Calculated properties

The 13 O atoms (those within 4 Å of the defect) at interstitial H (charge -1; as H on metal; nearest metals In at 1.8 Å, In at 2.0 Å, Ga at 3.2 Å, Zn at 3.3 Å and Ga at 3.5 Å) in amorphous In-Ga-Zn oxide (In:Ga:Zn = 3:1:1) was studied in DFT-r2SCAN (remark: not checked against measurements; a learned potential made the glass; usually not the lowest form at this charge; without the cell's charged background, about 0.2 eV higher per unit of positive charge), where its mean initial-state O 1s core-level shift (CLS) in binding energy vs. the same atoms without the defect equals -0.12 eV.

the reaction Hf(NH2)CpCl* → Hf(HCl)Cp(NH)* on Hf/N-terminated HfN(100) was studied in RPBE//rev-vdW-DF2 (remark: the path's real top is probably higher; probably too high; only an estimate, as no saddle converged; the top lies below the separated reactants or products), where its activation energy (Ea) relative to the adsorbed reactant state equals 2.92 eV.

Within DFT-HSE06, V_Zr–V_O in hafnium zirconate [Pc, No. 7] (on the O sublattice with 2 Hf and 2 Zr neighbours, average bond length 2.19 Å, total magnetization 0 μB for q = +2 and 1 μB for q = +1, in a metastable structure at q = +1) (remark: a lower electronic state was found; one vibration describes it poorly; the host also self-traps holes; from an extrapolated curve; such barriers missed their lab check, and real ones can be far lower) is found to have a Marcus hole-capture barrier, q = +1 of 0.30 eV.

An O atom (neighbours Zn at 1.86 Å (which has 3 O), Ga at 1.93 Å (4 O), Ga at 1.98 Å (5 O); 3.73 Å from the defect) at an O vacancy (charge +2; the missing O was bonded to 2 In and 1 Zn; nearest metals In at 2.5 Å, Zn at 2.6 Å, In at 2.7 Å, Ga at 3.3 Å and Ga at 3.6 Å) in low-density amorphous structure of InGaZnO4 at 4.75 grams per cubic centimetre (broadened by 1 eV, energy scale aligned to the experimental peak of ZnO) was studied in r2SCAN with half a core hole (remark: not checked against measurements; a learned potential made the glass; the structure isn't a minimum in HSE06; includes a lasting rearrangement of the glass), where its oxygen K-edge photoabsorption cross section at peak 1 of 3 equals 1.82 Mb, its absolute height of the 2nd of 3 peaks in the oxygen K-edge absorption spectrum equals 0.59 Mb and its O K-edge absorption cross section at the 3rd of 3 peaks equals 0.54 Mb.